Pd3S8 (R-3) by r2SCAN -> ħω_p,a 3.7 eV, ωp (E ∥ c) 3.6 eV
LaPdGa6 (P4/mmm) by r2SCAN -> ħω_p,a 5.2 eV, ωp (E ∥ c) 3.5 eV
VWMo6 (P4/mmm) by PBEsol + SOC -> plasma energy ħω_p 6.7 eV, vF,rms 0.71 ×10⁶ m/s, ħω_ln 24 meV, coupling-weighted RMS phonon energy 26 meV, λ⟨(ħω)²⟩ 200 meV², energy below which phonons contribute 50% of the EPC constant λ 25 meV
LaRhSi (P213) by r2SCAN -> plasma energy ħω_p 2.2 eV, vF,rms 0.38 ×10⁶ m/s, ħω_ln 12 meV, coupling-weighted RMS phonon energy 18 meV, λ⟨(ħω)²⟩ 110 meV², energy below which phonons contribute 50% of the EPC constant λ 11 meV
ScCu2Al (Fm-3m) by r2SCAN -> plasma energy ħω_p 5.2 eV, vF,rms 0.64 ×10⁶ m/s, ħω_ln 15 meV, coupling-weighted RMS phonon energy 21 meV, λ⟨(ħω)²⟩ 130 meV², energy below which phonons contribute 50% of the EPC constant λ 13 meV
Ni4GeSi3 (P21/m) by PBEsol -> plasma energy ħω_p 5.2 eV, vF,rms 0.69 ×10⁶ m/s, ħω_ln 22 meV, coupling-weighted RMS phonon energy 27 meV, λ⟨(ħω)²⟩ 150 meV², energy below which phonons contribute 50% of the EPC constant λ 22 meV
Th2Tl (I4/mcm) by r2SCAN -> plasma energy ħω_p 3.4 eV, vF,rms 0.43 ×10⁶ m/s, total density of states at EF (spin up + spin down) 0.75 per eV per atom, λ 0.44, λtr 0.42, median phonon energy weighted by α_tr²F(ω)/ω 7.1 meV
HfZr5 (P6/mmm) by r2SCAN -> plasma energy ħω_p 3.8 eV, vF,rms 0.42 ×10⁶ m/s, total density of states at EF (spin up + spin down) 0.70 per eV per atom, λ 0.46, λtr 0.46, median phonon energy weighted by α_tr²F(ω)/ω 14 meV